Simulation summary

crystal, symmetry, system, theory, remark, result, experiment
AgAs2Ga3Se2, P-4m2, "biaxially strained by +2.4% in the (110) plane, cell otherwise fixed", HSE, without LO-TO splitting, top zone-centre optical mode 270 cm-1, -
TiAgF6, P-1, +1.5% biaxial strain in the (001) plane, HSE, without LO-TO splitting, top zone-centre optical mode 659 cm-1, -
magnesium orthogermanate, Imma, with the lattice vectors of Mg2ZrO4, AM05+U, -, theoretical smallest direct gap 2.398 eV, "Mg2GeO4 (spinel, Fd-3m): optical gap = 5.1 eV (film, spectroscopic ellipsometry)"
ordered Hf0.5Zr0.5CoAs, P-4m2, -, HSE, -, atomic volume 16 Å³ per atom, -
SrRhP, P-6m2, -, AM05, doubtful, mean Fermi velocity ⟨vF⟩ 3.642 10⁵ m/s, -
AgCuSe4TiZn, I-4, -, LAK, doubtful: it includes the strain energy of another functional's geometry, E_f -0.7 eV atom⁻¹, -
RbTaF6, Fm-3m, "+2% uniaxial strain along [001], other dimensions held", SG4, -, lowest optical-branch frequency at the BZ center (negative for an imaginary mode) 20.20 cm-1; mean electronic dielectric constant ε∞ 1.672; long-wavelength refractive index n∞ averaged over polarisation directions 1.293; birefringence Δn (ne − no) -0.003, -
ordered Cd0.2Hg0.4Zn0.4Se, I-4m2, (001)-plane biaxial strain: +2%, Stillinger-Weber (force field), without LO-TO splitting, top zone-centre optical mode 313 cm-1, -
AgAl2IS3, Cm, -, MACE-MPA-0 (machine-learned potential), -, E_f -0.8 eV atom⁻¹, -
Cu2Li2S4Ti, I-42m, -, PET-MAD-S 1.6 (machine-learned potential), -, "elastic modulus C44 13.59 GPa; ν_VRH 0.296; speed of sound (longitudinal, polycrystalline) 4.770 km/s; polycrystalline transverse sound velocity 2.566 km/s; Debye temperature ΘD from the average sound velocity 320.2 K", -
AsAuGe, R3m, -, GGA-PBEsol, doubtful: the gap is so narrow that the bands may be inverted, electron band mass 0.16 m₀, -
Ni2P2Zr, P-3m1, -, GGA-PBEsol, -, compression modulus 175 GPa, -